Calculated properties

crystal & space group & system & functional & complex binding energy (positive = bound) for (In_Hf–Ta_Hf)[+1] from In_Hf[0] + Ta_Hf[+1] [eV] & complex binding energy (positive = bound) for (In_Hf–Ta_Hf)[0] from In_Hf[-1] + Ta_Hf[+1] [eV] & complex binding energy (positive = bound) for (In_Hf–Ta_Hf)[-1] from In_Hf[-1] + Ta_Hf[0] [eV] & complex binding energy (positive = bound) for (In_Hf–Ta_Hf)[-2] from In_Hf[-1] + Ta_Hf[-1] [eV] \\
\hline
monoclinic HfO2 & P21/c & In on Hf's site next to Ta on Hf's site & PBE0 & 0.09 & 0.31 & 0.09 & -0.13 \\